Calculated properties

* A15 AlV3, +0.75% uniaxial strain along [110]: GGA-PBEsol (remark: doubtful: the cells may differ in a second way, such as a distortion that only some of them made, so their differences needn't come from the stated change; without LO-TO splitting) highest zone-center phonon 368 cm⁻¹
* HfMoSi (hafnium molybdenum silicide) (space group Fmmm, no. 69): PET-OMAD-S (machine-learned potential) lowest optical phonon at the zone centre (negative if imaginary) 114.7 cm⁻¹
* NaSrP (space group F-43m): PBEsol on HSE06 bands+SOC electron mobility at 300 K (mean over directions) 238.9 cm²/(V s)
* Zr-Al compound ZrAl2 (space group P6/mmm, no. 191): HSE06 hybrid DFT lowest optical phonon at the zone centre (negative if imaginary) 149.9 cm⁻¹
* WTa2GeSi5 (space group C2, no. 5): LAK theoretical band gap 0.00 eV
* Ca3Zn5S5Se3 (space group P3m1): GGA-PBEsol formation energy -1.10 eV per atom
* Al2In3P2Sb3 (space group R3m, no. 160), +1.5% uniaxial strain along [1-100]: GGA-PBEsol lowest optical phonon at the zone centre (negative if imaginary) 25.58 cm⁻¹
* Bi2Ca3Ba3SbH3 (space group R32, no. 155), at 4 GPa: HSE06 hybrid DFT theoretical band gap 1.01 eV
* MgCd2HgSe4 (magnesium cadmium mercury selenide) (space group I-42m, no. 121): LDA (VWN) theoretical smallest direct gap 0.436 eV
* K3TaTe4 (space group I-43m): GGA-PBEsol volume 37.5 Å³ per atom
* MgZnSe2 (magnesium zinc selenide) (space group R3m, no. 160), at 6 GPa: HSE06 hybrid DFT theoretical smallest direct gap 3.130 eV
* Mg2SeTe (space group R3m, no. 160), -1.2% biaxial strain in the (0001) plane: PET-OMat-S (machine-learned potential) lowest optical phonon at the zone centre (negative if imaginary) 40.52 cm⁻¹
* Al-Pd compound AlPd2 (space group I4/mmm, no. 139), on the lattice of AlAu2: PET-OMAD-S (machine-learned potential) (remark: without LO-TO splitting) highest zone-center phonon 189 cm⁻¹
* SrNbF7 (space group P21/m): r²SCAN+D3(BJ)-ATM formation energy -3.74 eV per atom
* In4BAs4Sb (space group R3m): PET-OMat-S (machine-learned potential) formation energy 0.08 eV per atom
* RbNa2TaSe4 (rubidium sodium tantalum selenide) (space group I-42m, no. 121): r2SCAN meta-GGA mean electronic relative permittivity 3.955, long-wavelength refractive index (mean over directions) 1.989, birefringence (extraordinary less ordinary index) 0.014
* SnPb3Ge4 (tin lead germanide) (space group P3m1, no. 156): GGA-PBEsol lowest optical phonon at the zone centre (negative if imaginary) 13.20 cm⁻¹
* Ag2BeGeSe4 (space group I-4, no. 82): SCAN+rVV10 volume 22.6 Å³ per atom
* Ba-Ca-Cu-Zn compound BaCaCu2Zn2 (space group P-3m1, no. 164), on the lattice of BaCaAg2Zn2: PET-MAD-S 1.6 (machine-learned potential) (remark: without LO-TO splitting) highest zone-center phonon 189 cm⁻¹
* Rh-Cu-Ag compound RhCu2Ag2 (space group C2/m, no. 12): MACE-MPA-0 (machine-learned potential) volume 14.9 Å³ per atom
* Rb3CdH5 (rubidium cadmium hydride) (space group I4/mcm, no. 140), +1.6% biaxial strain in the (001) plane: r2SCAN meta-GGA static dielectric constant 8.8
* Ir4P4Te3S (space group R3), +3% biaxial strain in the (0001) plane: BLYP volume 20.0 Å³ per atom
* VWMo2Si8 (vanadium tungsten molybdenum silicide) (space group P4/mmm, no. 123): GGA-PBEsol density of states within about 0.4 eV of the Fermi level 0.236 states/eV per atom, shear modulus (Hill average) 180.2 GPa, Young's modulus (Hill average) 421.9 GPa, elastic constant C11 373.1 GPa, elastic constant C12 145.5 GPa, elastic constant C13 96.32 GPa
* TiSiC2 (space group R3m), -1% biaxial strain in the (0001) plane: HSE06 hybrid DFT theoretical band gap 1.69 eV